Calculated properties

With r2SCAN ΔSCF on r2SCAN+rVV10 geometries, we obtain for a C atom (in a molecule with no bond to the surface; bonded to 4 C) of intact adsorbed dicobalt hexacarbonyl tert-butylacetylene on Si3N4(0001) (β phase, NH2: 6.0 nm⁻², NH: 6.0 nm⁻²) (at a coverage of 0.67/nm²) (remark: its lab check passed, but had no case like this) a C 1s BE (vs. E_vac of the adsorbate-free surface, one-point calibration to experiment) of 290.28 eV.
With optB88-vdW//rev-vdW-DF2, we obtain for Ir(CH2CHCH2)3(ads) on O-precovered Ir(211) with an O areal density of 7.7 × 10^14 cm⁻² (supercell area of 1.82 nm²) (remark: the same calculation in rev-vdW-DF2 missed its lab check on clean surfaces; it binds differently on the clean surface) an adsorption energy penalty vs. the clean surface (positive = weaker binding) of 2.95 eV.
With TASK on r2SCAN+rVV10 geometries, we obtain for an orthorhombic (Pca2_1) ZrO2(001) ferroelectric capacitor with W(110) electrodes at zero bias (8 cation planes thick, bcc W strained to fit the film, abrupt single-domain model, polarization counted from cubic fluorite, with 1/2 O added and 1/2 H added for each outermost cation at its top interface) (remark: not checked against measurements) an up-minus-down polarization difference in n-type SBH, averaged over both electrodes of -0.28 eV.
With HSE06 on r2SCAN geometries, we obtain for an O atom (of a hydroxyl; neighbours Zn at 2.01 Å (which has 4 O), Zn at 2.06 Å (3 O), Zn at 2.08 Å (5 O); H at 1.025 Å; 1.03 Å from the defect) at interstitial H (charge -1; as a hydroxyl; nearest metals Zn at 2.3 Å, Zn at 2.5 Å, Zn at 2.5 Å, Zn at 2.6 Å and Zn at 2.9 Å) in amorphous In-Ga-Zn-O (In:Ga:Zn = 1:1:4) (remark: such values missed their lab check; a learned potential made the glass; metals trap two of the electrons, and in HSE06 such forms are almost never as stable as charge +1; includes a lasting rearrangement of the glass) an oxygen-17 quadrupolar coupling C_Q of -2.72 MHz and an asymmetry parameter of the nuclear quadrupole interaction of 0.41.
Calculations on amorphous HfO2 with one added Pt atom (mean over the most stable site of each cell) with PBEsol on r2SCAN geometries (remark: not checked against measurements; a learned potential made the glass) yield a (+2/+4) thermodynamic transition level above the valence band edge of 0.51 eV, a (0/+2) thermodynamic transition level above the valence band edge of 1.69 eV and a (−1/0) thermodynamic transition level above the valence band edge of 3.35 eV.
With r2SCAN meta-GGA, we obtain for an O atom (bonded to 4 Zn; 4.00 Å from the defect) at interstitial H (charge -1; as H on metal; nearest metals Zn at 1.7 Å, Zn at 1.7 Å, Zn at 1.9 Å, Zn at 3.1 Å and Zn at 3.2 Å) in non-crystalline In-Zn oxide of metal composition In:Zn = 1:5 (remark: such values missed their lab check; a learned potential made the glass; usually not the lowest form at this charge) an oxygen-17 quadrupolar coupling C_Q of 1.17 MHz and an asymmetry parameter of the nuclear quadrupole interaction of 0.47.
With r2SCAN meta-GGA, we obtain for interstitial C in wolfram [Im-3m] (108-atom host supercell) a largest eigenvalue of the elastic dipole tensor of 28.6 eV.
With RPBE//rev-vdW-DF2, we obtain for IrCl(CO)3* → IrCl(CO)2* + CO* on the (110) face of IrAl, Al/Ir-terminated, with 3.9 C2H5 nm⁻² preadsorbed (supercell area of 1.02 nm²) an activation energy from the adsorbed reactant of 0.36 eV and a ΔETS relative to the clean surface (gas-phase reference for both) of 1.55 eV.
With r2SCAN+rVV10//rev-vdW-DF2, we obtain for BH3* → BH2* + H* on Ru(0001) already carrying 6.9 × 10¹⁴ Cl adatoms/cm² (supercell area of 1.02 nm²) (remark: the same calculation in rev-vdW-DF2 missed its lab check on clean surfaces' barriers; the saddle has no imaginary mode on a rigid slab; the saddle is mainly another motion than the bond's breaking) an activation energy from the adsorbed reactant of 0.13 eV, a reverse activation energy relative to the separately adsorbed products of 0.55 eV and a ΔETS relative to the clean surface (gas-phase reference for both) of 1.44 eV.
With RPBE on r2SCAN+rVV10 geometries, we obtain for a shorted capacitor of polar (Pca21) Hf0.5Zr0.5O2 (001) between Mo(110) electrodes (8 cation planes thick, ordered alloy, bcc Mo strained to fit the film, abrupt single-domain model, polarization counted from cubic fluorite, with W in place of the metal of the electrode's first plane at its top interface, polarized away from the top interface) (remark: not checked against measurements) an out-of-plane electric field E_film (negative if opposed to the polarization P) of 0.5 MV/cm.
Calculations on thermal ALD of Mo5Si3 on Si-terminated Mo5Si3(110) from Mo(CO)6, then SiCl4, then H2 (doses: 10 Pa for 2 s then 100 Pa for 10 s then 100 Pa for 10 s, with 5 s purges) with a mean-field microkinetic model on r2SCAN+rVV10//rev-vdW-DF2 (worse than guessing on published processes) (remark: this model missed its lab check; growth from the precursor alone may be false; the model has no sink for the precursor's carbon, so any that stays limits growth; no growth of Mo5Si3; that may be false, as this functional puts deposition too far uphill) yield a net Mo growth per cycle at 300 °C of 0.070 atoms/nm² and a net Si growth per cycle at 300 °C of 0.00 atoms/nm².
Calculations on interstitial Si in beta-gallium sesquioxide (q = +4, w/o free-carrier scattering, directional avg.) with PBEsol (partly with r2SCAN force constants) + T-matrix and Boltzmann transport (remark: the same calculation in r2SCAN missed its lab check on dopants that give free carriers; the defect's scattering is probably a little low; rough, as a distortion around the defect is nearly unstable) yield a phonon thermal conductivity at 300 K and a defect density of 1 × 10¹⁷ cm⁻³ of 16.9 W/(m·K), a kL (300 K, defect conc. 1e18 cm⁻³) of 16.6 W/(m·K), a lattice thermal conductivity κl (300 K, 1e19 defects/cm³) of 14.6 W/(m·K), a lattice thermal conductivity at 300 K for a defect concentration of 1 × 10²⁰ cm⁻³ of 8.59 W/(m·K) and a 300 K lattice thermal conductivity at a defect density of 1E21 cm-3 of 3.37 W/(m·K).
Calculations on 3C-SiC (F-43m) with Be on 3.12% of the Si sites (1.5×10²¹ cm⁻³) (periodic array of neutral dopants, at the undoped r2SCAN lattice, site symmetry 3m, no spin-orbit coupling) with r2SCAN meta-GGA (remark: not checked against measurements; another form is close in energy, and other methods may prefer it; its carriers are neither clearly free nor bound) yield a net magnetic moment per dopant of 0.90 μ_B, a Be local moment of 0.03 μ_B and a magnetization on the sites adjacent to Be of 0.37 μ_B.
Calculations on a Zn atom (bonded to 4 O; 3.82 Å from the defect) (the higher in coupling of 2 such) at interstitial H (charge +1; as a hydroxyl; nearest metals Ga at 2.4 Å, In at 2.5 Å, Zn at 2.6 Å, Zn at 2.7 Å and In at 3.2 Å) in amorphous In-Ga-Zn-O (In:Ga:Zn = 2:1:3) with HSE06 on r2SCAN geometries (remark: such values missed their lab check; a learned potential made the glass; includes a lasting rearrangement of the glass) yield a QCC C_Q for Zn-67 of 33.1 MHz.
Calculations on the aqueous cleavage of the In-N bond of In(NH2)2(NH3)-NHIn(NH2)2(NH3) (a cluster model of InN) by HF (3 further explicit waters, etchant at 1 mol/L, a path on which the metal first binds the new group) with PBE0-D3(BJ)/SMD//B3LYP-D4 (remark: this method missed its lab check; includes the metal's uptake of water; the metal may hold too few waters; forms with a further bridge, which can be much lower, were left out) yield a free energy of the pre-reaction complex with respect to the isolated reactants at 25 °C of -221.1 kJ mol⁻¹, a Gibbs free energy of the first transition state (In-F bond formation) relative to the separated reactants at 25 °C of -196.6 kJ mol⁻¹, a ΔG(INT) relative to isolated reactants (bond unbroken, new metal-bound group other than H₂O, T = 25 °C) of -217.9 kJ mol⁻¹, a ΔG‡(TS2) with respect to the separated reactants for In–N bond scission at 25 °C of -168.4 kJ mol⁻¹ and a ΔG of the product complex vs. separated reactants (25 °C) of -196.7 kJ mol⁻¹.
With r2SCAN-D4/SMD//B3LYP-D4, we obtain for Si-Si bond cleavage in Si(SiH3)F2-SiH3 (a cluster model of silicon) by HF2⁻ in aqueous solution (4 extra explicit H2O, [etchant] = 1 M, associative pathway) (remark: this method missed its lab check) a free energy of the pre-reaction complex with respect to the isolated reactants at 25 °C of 19.6 kJ mol⁻¹, a Gibbs free energy at 25 °C of adduct intermediate Int1 referenced to the infinitely separated reactants of -2.0 kJ mol⁻¹, a Gibbs free energy of TS2 (Si–F bond formation with H transfer) relative to the separated reactants at 25 °C of 21.7 kJ mol⁻¹, a relative free energy at 25 °C of the adduct formed as the second intermediate, with the sum of the isolated reactants set to zero of 7.5 kJ mol⁻¹, a free energy of the third TS referenced to infinitely separated reactants (Si–Si breaks) at 25 °C of 43.0 kJ mol⁻¹ and a Gibbs free energy of intermediate 3 (bond cleaved, new group on the central atom) relative to the separated reactants at 25 °C of 20.0 kJ mol⁻¹.
Calculations on a Zn atom (bonded to 4 O; to 5 O without the defect; 2.59 Å from the defect) at an O vacancy with one H 2.4 Å away (charge -1; as H on metal; the missing O was bonded to 2 In, 1 Ga and 1 Zn; the metals nearest to the vacant site are In at 1.5 Å, In at 1.8 Å, Zn at 2.6 Å, Ga at 2.9 Å and Zn at 3.7 Å) in amorphous In-Ga-Zn-O (In:Ga:Zn = 5:1:3) with r2SCAN meta-GGA (remark: such values missed their lab check; a learned potential made the glass; it may ionize in a larger cell; metals trap two of the electrons, and in HSE06 such forms are almost never as stable as charge +1) yield a QCC C_Q for Zn-67 of -24.6 MHz and an asymmetry parameter of the nuclear quadrupole interaction of 0.72.
Calculations on the reaction Ni(CH2CHCH2)(Cp)* → Ni(CH2CHCH)(Cp)* + H* on Ni-terminated δ-Ni2Si(100) (axes b < a < c) precovered with 7.6 H per nm² (supercell area of 1.05 nm²) with harmonic transition-state theory on r2SCAN+rVV10//rev-vdW-DF2 (remark: the same calculation in rev-vdW-DF2 missed its lab check on clean surfaces' barriers; the barrier may be too high, as the path starts above the reactants' lowest state; the layer rearranges into a higher form than its reference, and a lower one may exist; may be too fast, as any rise to the separated fragments isn't counted) yield a log10 of the probability of reaction per impinging gas molecule at 300 °C, provided the layer does not block it of 0.0.
With RPBE, we obtain for a regular bond between Si and O near the interface of amorphous SiO2 on β-phase Ga2O3(-201) (1.7 Å into the amorphous SiO2 from interface 1, total charge 0, reaction: Si-O + HF → Si-F + H-O) (remark: one path at one site in one model; the bonds that change differ from those named; an end point may not be fully relaxed; not checked against measurements) an energy change from the isolated neutral site and gaseous HF to the final state of -0.22 eV.
Calculations on the TS for the homogeneous vapor-phase exchange of ligands that converts BBr3 and SiCl4 into BBr2Cl and SiBrCl3 (singlet-state reaction) with ωB97X-D3(BJ) yield a bond-forming Si···Br distance of 2.49 Å and a forming-bond Si-Br Mayer BO of 0.69.
Calculations on the reaction NH2* + H2O → OH* + NH3 (surface group's replacement) on amorphous Si2N2O with 1.7 NH2, 3.4 OH and 3.4 NH per nm² (cell area 1.18 nm²) with r2SCAN+rVV10 (remark: its edge-sharing tetrahedra may be unusually reactive; one patch of a glass that a learned potential made) yield a highest occupied level of the slab relative to the vacuum level after the reaction and removal of any gaseous product of -5.77 eV, a slab ε_LUMO referenced to the vacuum level (after the step, any evolved gas removed) of -1.41 eV and a μ_after − μ_before for the surface in this step (per cell, outward component, without any gaseous product) of -0.11 e Å.
Calculations on the metal atom (of those within 4 Å) whose 1s level changes most at an O vacancy (charge +2) in non-crystalline In-Zn oxide of metal composition In:Zn = 1:2 with HSE06 ΔSCF on r2SCAN geometries (remark: not checked against measurements; a learned potential made the glass; some sites aren't minima in HSE06; some sites include a lasting rearrangement of the glass) yield an intersite spread in the chemical shift of the In 3d photoelectron binding energy (1σ, restricted to the 9 sites where that atom is In) of 0.21 eV.
Calculations on Mo((CH3)3CN)2(N(CH3)2)2 adsorbed on Si-terminated tetragonal MoSi2(112) precovered with 4.8 H per nm² (supercell area of 1.65 nm²) with rev-vdW-DF2 yield a q_Bader(ads) of -0.81 e, a work function change upon adsorption, ΔΦ of -1.32 eV and a largest harmonic frequency of the adsorbed species of 3066 1/cm.
With binary-encounter-Bethe (BEB) theory on G0W0 levels//ωB97X-D3(BJ), we obtain for gaseous GaBr3(OMe2) (name: tribromo(dimethyl ether)gallium) (remark: not checked against measurements) a total electron impact ionisation cross-section at 12 eV of 1.26 Å², a total electron impact ionisation cross-section at 15 eV of 4.58 Å², a total electron impact ionisation cross-section at 20 eV of 9.91 Å², a total electron impact ionisation cross-section at 30 eV of 16.9 Å², a total electron impact ionisation cross-section at 50 eV of 22.2 Å² and a total electron impact ionisation cross-section at 70 eV of 23.0 Å².